{"formula": "structurally amorphous Ir30Ta45N25", "case": "melt-and-quench method", "xc": "GGA-PBEsol", "remark": "a learned potential made the glass", "N–N distance of closest approach [angstrom]": 2.45, "shortest N–Ir nearest-neighbor distance [angstrom]": 2.06, "shortest N–Ta nearest-neighbor distance [angstrom]": 1.92, "Ir–Ir distance of closest approach [angstrom]": 2.47, "shortest Ir–Ta nearest-neighbor distance [angstrom]": 2.43, "Ta–Ta distance of closest approach [angstrom]": 2.54}
{"formula": "structurally amorphous Ru36Si54N10", "case": "melt-and-quench method", "xc": "GGA-PBEsol", "remark": "a learned potential made the glass", "N–N distance of closest approach [angstrom]": 2.41, "shortest N–Ru nearest-neighbor distance [angstrom]": 2.06, "shortest N–Si nearest-neighbor distance [angstrom]": 1.69, "Ru–Ru distance of closest approach [angstrom]": 2.60, "shortest Ru–Si nearest-neighbor distance [angstrom]": 2.23, "Si–Si distance of closest approach [angstrom]": 2.32}
{"formula": "structurally amorphous Ru36Ta54N10", "case": "melt-and-quench method", "xc": "GGA-PBEsol", "remark": "a learned potential made the glass", "N–N distance of closest approach [angstrom]": 2.49, "shortest N–Ru nearest-neighbor distance [angstrom]": 2.04, "shortest N–Ta nearest-neighbor distance [angstrom]": 1.98, "Ru–Ru distance of closest approach [angstrom]": 2.40, "shortest Ru–Ta nearest-neighbor distance [angstrom]": 2.38, "Ta–Ta distance of closest approach [angstrom]": 2.59}